DFT results

## bare Ir(111) slab, surface Ir atom (bonded to 9 Ir, and to Si of the adsorbate; level with the adsorbate-free surface's top heavy atom; one of 2 alike) beside the adsorbed product of the step SiH2Cl* → SiH2* + Cl* (earlier: SiH2Cl2 dissociates at its bond to Cl), coverage 0.98 per nm²
PBEsol ΔSCF on r²SCAN+rVV10 geometries results
remark: its lab check passed, but had no case like this; one H had left the Si atom beforehand, which the equation doesn't show; the product may have lower forms
Ir 4f7/2 core-electron binding energy (CEBE) from E$_F$ on a scale anchored to one measured line: 60.37 eV
Ir 4f7/2 relative binding energy (substrate line set to zero): -0.44 eV